At the PET-OMAD-S (machine-learned potential) level, LaAu5 (P4/mmm) shows a formation energy per atom of -0.34 eV per atom.

According to HSE06, CdZnSe2 (I-42d, tetragonal) has a formation energy per atom of -0.82 eV per atom.

At the r²SCAN+rVV10 level, YRu2SiP (I4mm, tetragonal) shows a formation energy per atom of -1.12 eV per atom.

At the r²SCAN+D3(BJ) level, Ag5Mg (R32, rhombohedral) shows a formation energy per atom of -0.08 eV per atom.

According to PBEsol, TiIrZnAl (F-43m) has a formation energy per atom of -0.67 eV per atom.

At the SCAN+rVV10 level, Ga5PAs3Sb (Imm2, orthorhombic) shows a formation energy per atom of -0.30 eV per atom.

At the HSE06 level, CdAl5 (P-1, triclinic) (remark: doubtful: it includes the strain energy of another functional's geometry) shows a formation energy per atom of 0.09 eV per atom.

According to HSE06, LiIrSSe (R3m) has a formation energy per atom of -0.70 eV per atom.